Simulation summary

compound; system; functional; remark; result
Bi at the coincidence interface of Mo(110) with Ru(0001); one solute atom per 1.05 nm², matched at 15:16 surface cells, rotated by 24.7°, Ru strained by 3% and 0.9%; r2SCAN; "not checked against measurements; an idealized interface, with no sites tried inside the Ru"; free-surface segregation energy in molybdenum, solute on the Mo fracture surface, referenced to a bulk substitutional site (negative if bound) -4.18 eV
cobalt at the coincidence-lattice interface between the (110) face of Mo and the (001) face of TiN; one impurity atom per 0.84 nm², near-coincidence match of 12:10 surface cells, in-plane rotation 26.2°, misfit accommodated by straining TiN -1.9% and -4.1%; r2SCAN; "not checked against measurements; an idealized interface, with no sites tried inside the TiN; the fracture surfaces are metastable"; free-surface segregation energy in molybdenum, solute on the Mo fracture surface, referenced to a bulk substitutional site (negative if bound) -1.73 eV
Ti at the coincidence interface of Mo(110) with two sheets of graphene; one solute atom per 1.12 nm², matched at 16:22 surface cells, rotated by 6.2°, graphene strained by -0.1% and -2.6%; r2SCAN+rVV10; "not checked against measurements; an idealized interface, with no sites tried inside the graphene"; free-surface segregation energy from a substitutional site in bulk Mo (negative if bound) (solute on the graphene fracture surface) 4.34 eV
In impurity at the bcc-Mo Σ19(116)[1-10] STGB; one impurity atom per 0.61 nm²; r2SCAN; not checked against measurements; free surface segregation energy E_seg (bulk Mo substitutional reference, most stable site on either fracture surface, exothermic negative) -2.87 eV